DFT results

reaction Al(CH3)2(Cp)* → Al(CH3)(Cp)* + CH3* on Al-terminated Al3Ti(110); harmonic transition-state theory on rev-vdW-DF2 (remark: this method missed its lab check on barriers; no saddle was found on the path; a reactant or product has no intact minimum); base-10 logarithm of the per-site reverse rate constant in s⁻¹ at 300 °C and unit coverages 11.1
bare Ru(0001), band of the rock of CH3 bonded to N (the 2nd highest in wavenumber of 3 such; one mode per cell) at the reacting site before the step NMe2* + H* → HNMe2 (earlier: HNMe2 dissociates at a bond to H), 1.0 nm² cell; DFT-PBEsol (remark: such values missed their lab check in r2SCAN+rVV10); harmonic wavenumber 1060 cm^-1